First-principles data

Task: estimate the GGA-PBE result for NbSe2Cl2 (C2/m).
Answer: theoretical density 3.64 g/cm^3, energy relative to competing phases 15 meV/atom and crystal binding energy relative to isolated atoms 3.99 eV/atom

Task: estimate the r2SCAN meta-GGA result for Ca3Ag2Al7 (R-3m).
Answer: net magnetic moment μ 0.00 Bohr magnetons per atom

Task: estimate the r2SCAN+U result for MoVKF6 (Cm).
Answer: V/N 15.5 Å^3/atom

Q: What does HSE06 hybrid DFT give for Cu4SiAs3P5 (P-1)?
A: The ΔEf is -0.13 eV/atom.

Task: estimate the GGA-PBE result for CrH2 (Fm-3m).
Answer: theoretical density 5.04 g/cm^3, energy relative to competing phases 45 meV/atom, crystal binding energy relative to isolated atoms 2.84 eV/atom and density of states at the Fermi energy 0.48 per eV per atom

Task: estimate the HSE06 hybrid DFT result for RbCaBiF6 (P-6).
Answer: calculated min. direct gap 7.10 eV

Task: estimate the PBE0 result for ThBe2F8 (I-4).
Answer: net magnetic moment μ 0.00 Bohr magnetons per atom

Q: What does r2SCAN+rVV10 give for Ag2Cs2GeTe4 (Ibam)?
A: The V/N is 34.9 Å^3/atom.

Q: What does r2SCAN meta-GGA give for Ru2RbAs2 (I4/mmm)?
A: The theoretical density is 6.37 g/cm^3, the crystal binding energy relative to isolated atoms is 4.30 eV/atom and the density of states at the Fermi energy is 0.51 per eV per atom.

Task: estimate the r2SCAN meta-GGA result for Mn2PbSb (P-6m2).
Answer: V/N 22.3 Å^3/atom

Q: What does GGA-PBE give for Ga4Ir2LiNa (P4/mmm)?
A: The calculated electronic band gap is 0.00 eV.

Q: What does r2SCAN+D4 give for P6S19 (P1)?
A: The ΔEf is -0.03 eV/atom.

Q: What does HSE06 hybrid DFT give for WBaO4 (P4/nbm)?
A: The net magnetic moment μ is 0.00 Bohr magnetons per atom.

Q: What does r2SCAN+U give for NiCaO3 (Pnma) (no spin)?
A: The ΔEf is -1.73 eV/atom.

Q: What does r2SCAN+rVV10 give for Ca4SbAsO (I4mm)?
A: The ΔEf is -1.93 eV/atom.

Q: What does r2SCAN+rVV10 give for Bi2AgO2Br3 (I4/mmm)?
A: The ΔEf is -1.05 eV/atom.